SrAl2TiO6 (P-3m1)
functional: PBE
electron band mass: 3.43 mₑ

Na2SbNbO6 (R-3, #148)
functional: r2SCAN+rVV10
electron band mass: 0.54 mₑ

Ge3Si3N8 (R3)
functional: vdW-DF-cx
electron band mass: 0.39 mₑ

Cd3Br4Cl2 (P-1, #2), -3.6% biaxial (100) strain at constant perpendicular cell length
functional: rev-vdW-DF2
electron band mass: 0.27 mₑ

barium aluminum tantalate (Fm-3m, #225)
functional: r2SCAN
electron band mass: 0.92 mₑ

In2PI (P-6m2)
functional: rev-vdW-DF2
remark: doubtful
electron band mass: 1.62 mₑ

Au2Na4SbAs (Amm2, #38), under biaxial strain of +1.5% in the (100) plane
functional: GLLB-SC
remark: doubtful
electron band mass: 0.24 mₑ

MgCdO2 (R-3m, #166)
functional: PBE+D3(BJ)
electron band mass: 0.21 mₑ

HfZrS4 (C2/m)
functional: PBE
remark: doubtful
electron band mass: 0.56 mₑ

PtHfS4 (P2/m, #10), uniaxially strained by -1.5% along [001]
functional: LDA
electron band mass: 0.43 mₑ

YAlN2 (C2/m)
functional: WC
electron band mass: 0.32 mₑ

zinc silicate phase II, under biaxial strain of +1.5% in the (001) plane
functional: r2SCAN
electron band mass: 0.35 mₑ

cubic cesium lead bromide (Pm-3m, #221)
functional: r2SCAN+D3(BJ)
electron band mass: 0.22 mₑ

demicheleite-(Br) (bismuth sulfobromide), under biaxial strain of -3% in the (100) plane
functional: PBE+D3
electron band mass: 0.30 mₑ

actinium chloride (P63/m, #176), fixed AcBr3 cell
functional: PBEsol
electron band mass: 1.36 mₑ

RbK5I6 (C2/m)
functional: WC
electron band mass: 0.32 mₑ